Computed values

| Formula | Symmetry | System | Functional | Remark | Result |
|---|---|---|---|---|---|
| ordered P₂Se₀.₅S₀.₅ | P-1, no. 2 | - | rVV10 | - | computed VBM–CBM gap 0.2 eV |
| Na3HgF6 | R3 | - | r²SCAN+D3(BJ)-ATM | doubtful: the average over energy may be far from the value at the Fermi level itself, and can even change the other way | electronic DOS in a window of about ±0.2 eV centered on the Fermi energy 1.018 states/eV per atom |
| Ga₆P₂As₃Sb | P-4m2, no. 115 | +1% biaxial strain parallel to (001) | GFN1-xTB (tight binding) | - | average volume per atom 24 Å³/atom |
| Co₆In₂CN | Fm-3m, no. 225 | - | GAM | - | total magnetic moment per atom 0.6 μ_B/atom |
| Zr8Sn3Ge | I4mm | - | PET-OMat-S (machine-learned potential) | - | E_form -0.5 eV per atom |
| BaMgCu | P4/nmm | - | DFT (LDA) | doubtful: it includes the strain energy of another functional's geometry | E_form 0.0 eV per atom |
| YZrNi₄Ga₂ | P-6m2, no. 187 | - | MACE-MPA-0 (machine-learned potential) | - | Hill shear modulus 55.50 GPa; Young's modulus (Voigt–Reuss–Hill average) 143.7 GPa; stiffness matrix element C11 206.9 GPa; stiffness matrix element C12 95.40 GPa; stiffness matrix element C13 70.21 GPa; stiffness matrix element C33 172.3 GPa |
| ordered HfSe₁.₅Te₀.₅ | Cm, no. 8 | P = 2 GPa | r²SCAN+D3(BJ) | - | average volume per atom 25 Å³/atom |